Simulation summary

Within DFT (r2SCAN), near-interface Si dangling bond (back bonds: 2 Si, 1 O) in a HfO2/SiO2/Si(001) stack (0.6 Å into the Si from interface 1, the upper (001) face of Si against SiO2, total charge +1, reaction: Si-H → bare Si + H in a nearby bond) (remark: one path at one site in one model; the products have a lower arrangement; the same calculation in HSE06 missed its lab check) is found to have a FS energy w.r.t. neutral passivated site + h⁺ at E_VBM(Si) of 2.00 eV.